Computed values

## Zn5Au (F-43m)
PET-MAD-S 1.6 (machine-learned potential) results
average volume per atom: 14.8 Å3/atom

## Ni3Co4 (I4/mmm)
MACE-MPA-0 (machine-learned potential) results
E_f: 0.00 eV/atom

## AgCuPd2La2Ca2 (Cm)
rev-vdW-DF2 results
D(E) averaged from about 0.2 eV below to about 0.2 eV above EF: 0.688 states/eV per atom

## In2Rh4HfSi (P4/mmm)
HSE06 hybrid DFT results
computed band-gap energy: 0.00 eV

## Pt7Ti (Fm-3m)
DFT (PBEsol) results
average volume per atom: 15.0 Å3/atom

## HgSiSe (P3m1), P = 3 GPa
r2SCAN meta-GGA results
D(E) averaged from about 0.2 eV below to about 0.2 eV above EF: 0.275 states/eV per atom
average electron speed at the Fermi level: 8.108 10⁵ m/s

## Al4CuRu3 (Cmmm)
r2SCAN meta-GGA results
mass per unit volume: 7.434 g/cm3
mean nearest-neighbor separation: 2.552 angstrom
a-axis length: 5.970 angstrom
cell length b: 11.69 angstrom
lattice parameter c: 3.040 angstrom
mean distance d_avg of the 8 nearest atoms from the Cu site: 2.679 angstrom

## Zr2N2O (I4/mmm), +1% biaxial strain in the (100) plane
evGW0@r²SCAN results
computed minimum direct energy gap: 3.166 eV